Simulation summary

Within EAM (force field), gamma-AlTi (P4/mmm, no. 123) (ε_[100] = -1%, uniaxial) is found to have a minimum optical phonon frequency ω_min at the Γ point (imaginary modes negative) of 271.9 cm⁻¹.

Within DFT (LDA), 1T-HfSe2 (P-3m1) is found to have a minimum optical phonon frequency ω_min at the Γ point (imaginary modes negative) of 98.69 cm⁻¹.

Within optB88-vdW, MgAgAs-type SnNiHf (ε_[111] = -3%, uniaxial) is found to have a minimum optical phonon frequency ω_min at the Γ point (imaginary modes negative) of 163.1 cm⁻¹.

TiZr2HfS8 (I-42m, no. 121) was studied in DFT (PBEsol), where its minimum optical phonon frequency ω_min at the Γ point (imaginary modes negative) equals -35.96 cm⁻¹.

Within DFT (PBEsol), B2 AlRu (Pm-3m, no. 221) (ε_[110] = -2.4%, uniaxial) is found to have a minimum optical phonon frequency ω_min at the Γ point (imaginary modes negative) of 307.7 cm⁻¹.

When unstrained AlAsO4 (trigonal, P3121) is measured, the refractive index is 1.596 (at 589.6 nm). Within DFT (PBEsol), AlAsO4 (I-4, no. 82) (ε_[001] = -3%, uniaxial) is found to have a minimum optical phonon frequency ω_min at the Γ point (imaginary modes negative) of 138.1 cm⁻¹, a direction-averaged optical dielectric constant of 2.454, an isotropically averaged refractive index n(λ → ∞) of 1.567 and a n_e − n_o of -0.003.

Within MACE-MPA-0 (machine-learned potential), Al2NP (P3m1, no. 156) is found to have a minimum optical phonon frequency ω_min at the Γ point (imaginary modes negative) of 161.7 cm⁻¹.

Within DFT (PBEsol), Hg2SeTe (R3m, no. 160) is found to have a minimum optical phonon frequency ω_min at the Γ point (imaginary modes negative) of 19.97 cm⁻¹.

Within PET-OMat-S (machine-learned potential), PbZrO2Se (P4/mmm) is found to have a minimum optical phonon frequency ω_min at the Γ point (imaginary modes negative) of -173.5 cm⁻¹.

Within r2SCAN+rVV10, BN (P63/mmc, no. 194) ((0001) plane strained biaxially by -1%) is found to have a minimum optical phonon frequency ω_min at the Γ point (imaginary modes negative) of 52.81 cm⁻¹.

Within PET-OMAD-S+D3(BJ) (machine-learned potential), In2SeS (P-3m1, no. 164) is found to have a minimum optical phonon frequency ω_min at the Γ point (imaginary modes negative) of 23.37 cm⁻¹.

ZnPbTe2 (P-4m2, no. 115) was studied in MACE-MPA-0 (machine-learned potential), where its minimum optical phonon frequency ω_min at the Γ point (imaginary modes negative) equals 27.25 cm⁻¹.

L10 NiFe (P4/mmm) (+1.8% shear strain between [110] and [001]) was studied in EAM (force field), where its minimum optical phonon frequency ω_min at the Γ point (imaginary modes negative) equals 364.1 cm⁻¹.

Within PET-OMAD-S (machine-learned potential), TaWVC3 (P3m1, no. 156) is found to have a minimum optical phonon frequency ω_min at the Γ point (imaginary modes negative) of 85.23 cm⁻¹.

Within SevenNet-l3i5 (machine-learned potential), Ni3Pd3Si2 (Pmmm, no. 47) is found to have a minimum optical phonon frequency ω_min at the Γ point (imaginary modes negative) of 48.61 cm⁻¹.

Within DFT (PBEsol), Sn2NiLi (P-3m1, no. 164) is found to have a minimum optical phonon frequency ω_min at the Γ point (imaginary modes negative) of 116.6 cm⁻¹.

Zn3MgO4 (Pmm2, no. 25) ((001) plane strained biaxially by -3%) was studied in BLYP, where its minimum optical phonon frequency ω_min at the Γ point (imaginary modes negative) equals 87.44 cm⁻¹.

Within PET-OMat-S+D3(BJ) (machine-learned potential), InB5N6 (P-62m) is found to have a minimum optical phonon frequency ω_min at the Γ point (imaginary modes negative) of -183.1 cm⁻¹.

Within SevenNet-l3i5 (machine-learned potential), GaIrFe2 (Fm-3m, no. 225) is found to have a minimum optical phonon frequency ω_min at the Γ point (imaginary modes negative) of 80.45 cm⁻¹.

HfZrTi2N4 (C2/m) was studied in SevenNet-l3i5 (machine-learned potential), where its minimum optical phonon frequency ω_min at the Γ point (imaginary modes negative) equals 120.5 cm⁻¹.

Within PET-OMat-S (machine-learned potential), Cd2NiZnF8 (Immm, no. 71) is found to have a minimum optical phonon frequency ω_min at the Γ point (imaginary modes negative) of 36.88 cm⁻¹.

Within GFN1-xTB (tight binding), SnSiGe2 (P-4m2, no. 115) is found to have a minimum optical phonon frequency ω_min at the Γ point (imaginary modes negative) of 49.11 cm⁻¹.

Sb2O2BrI (P4mm, no. 99) was studied in PBE+D3(BJ), where its minimum optical phonon frequency ω_min at the Γ point (imaginary modes negative) equals -26.97 cm⁻¹, its direction-averaged optical dielectric constant equals 8.266 and its isotropically averaged refractive index n(λ → ∞) equals 2.875.

Within MACE-MPA-0 (machine-learned potential), MoWO6 (P4cc, no. 103) (-2.4% biaxial (001) strain at constant perpendicular cell length) is found to have a minimum optical phonon frequency ω_min at the Γ point (imaginary modes negative) of -65.40 cm⁻¹.